## ordered Ba0.5Sr1.5GeAs2 in P21
r²SCAN results
hole mass (harmonic mean over directions): 0.824 m_e
median energy of the optical transitions: 3.321 eV
energy of mixing from Ba2GeAs2 and Sr2GeAs2 in the P21/c structure: 7.427 meV/atom

## ZnLiCl3 in Cmc21, two-dimensional structure, number of layers: 1
rVV10 results
remark: doubtful
hole mass (harmonic mean over directions): 1.150 m_e

## Bi2MgSrCs2 in P-4m2
GGA-PBEsol results
remark: doubtful
hole mass (harmonic mean over directions): 0.793 m_e

## NiSiSe in Pca21
r²SCAN results
remark: doubtful: the gap is so narrow that the bands may be inverted
hole mass (harmonic mean over directions): 0.369 m_e

## H2InCl5 in P1
DFT-LDA results
hole mass (harmonic mean over directions): 1.738 m_e

## BaSr2Mg3O6 in C2
HSEsol results
hole mass (harmonic mean over directions): 2.703 m_e
shear modulus (Hill average): 41.78 GPa
Young's modulus (Hill average): 109.2 GPa
highest zone-centre vibration of the computed cell: 669.2 cm⁻¹
energy of mixing from BaMgO2 and SrMgO2 in the P3121 structure: 3.497 meV/atom
Poisson's ratio (Hill average): 0.307

## Sr3Na3AsSb2 in P-62m
r²SCAN results
hole mass (harmonic mean over directions): 0.290 m_e

## ordered Sn0.5Ge0.5Se in P21/c, two-dimensional structure, 2 ML
DFT-LDA results
hole mass (harmonic mean over directions): 0.628 m_e